DFT results

- VNi₈ [I4/mmm]: r2SCAN meta-GGA bulk elastic modulus 226 GPa
- Y3Au4Al7 [C2/m]: r2SCAN meta-GGA C44 74.1 GPa, C55 52.2 GPa, C66 59.1 GPa, C15 0.0 GPa, C25 -7.2 GPa, C35 1.6 GPa
- AuSc₄Se₃ [P2/c]: r2SCAN meta-GGA plasma energy 1.91 eV, rms electron group velocity at EF 2.32 ×10⁵ m/s, bulk resistivity × electron mean free path 34.2 ×10⁻¹⁶ Ω m², min. plasma freq. 1.73 eV, maximum plasma frequency 2.21 eV, electrical resistivity times electron mean free path (ρ·λ) for transport along the best axis 27.0 ×10⁻¹⁶ Ω m²
- Ba₂CaS₃ [P3̄m1]: r²SCAN+rVV10 mh* (ab plane) 1.1 m0, hole effective mass along [001] 0.87 m0
- Pd₈AgGa₂ [C2/m]: r2SCAN meta-GGA free-carrier plasma energy without interband screening 5.10 eV, minimum Drude plasma frequency over polarization directions 4.51 eV, plasmonic quality factor −ε1/ε2 at 633 nm 0.42, solar energy absorption of an opaque layer 34 %, T_vis of a 10 nm film 27 %, energy width ΔE of the hyperbolic window 0.00 eV
- Sr₂AuZn₄Ga₃ [P4̄m2]: r2SCAN meta-GGA optical absorption per unit volume of a small spherical particle in water between 400 and 700 nm 21 μm²/μm³, optical absorption per unit volume of a small spherical particle in water between 700 and 1350 nm 5.0 μm²/μm³
- Ti₂Ir₂PdCuAl₂ [P4̄m2]: r2SCAN meta-GGA free-carrier plasma energy without interband screening 3.68 eV, minimum Drude plasma frequency over polarization directions 3.57 eV, lowest-energy plasmon 17.92 eV, solar energy absorption of an opaque layer 50 %, T_vis of a 10 nm film 27 %, energy width ΔE of the hyperbolic window 0.00 eV
- SrCoPdAs2 [I-4m2]: r2SCAN meta-GGA shortest Co–As bond length 2.46 Å, shortest Pd–As bond length 2.46 Å, shortest Sr–As bond length 3.30 Å
- TlPt₂S₃ [R3̄m]: r²SCAN+rVV10 calculated Eg (direct) 1.27 eV, calculated band gap with SOC 0.95 eV
- sodium bromite (NaBrO₂) [P2₁/c]: r2SCAN meta-GGA band gap Eg neglecting spin-orbit coupling (r2SCAN) 2.46 eV
- Ca3LaV4O12 [Pm]: r²SCAN+U shear elastic modulus 101 GPa, Young's modulus (Y) 258 GPa, lateral contraction ratio ν 0.27, D_calc 4.90 g/cc, modulus of hydrostatic compression 191 GPa, universal anisotropy factor AU 0.06
- Ba₂Pb₂YCu₃O₈ [P222₁]: r²SCAN+U net magnetization 0.0 Bohr magnetons per atom
- NbNiCu [P6̄m2]: r2SCAN meta-GGA average Nb Bader charge 0.99 e, average Ni Bader charge -0.57 e, average Cu Bader charge -0.41 e
- ZnBeCr₄S₈ [F4̄3m]: r2SCAN meta-GGA net magnetization 0.0 Bohr magnetons per atom
- NiCu₈Au₂ [C2/m]: r2SCAN meta-GGA plasma energy 6.73 eV, rms electron group velocity at EF 7.96 ×10⁵ m/s, bulk resistivity × electron mean free path 8.93 ×10⁻¹⁶ Ω m², min. plasma freq. 6.69 eV, maximum plasma frequency 6.80 eV, electrical resistivity times electron mean free path (ρ·λ) for transport along the best axis 8.79 ×10⁻¹⁶ Ω m²
- Fe₃RhAs₄ [Pm]: r2SCAN meta-GGA E_f -0.2 eV per atom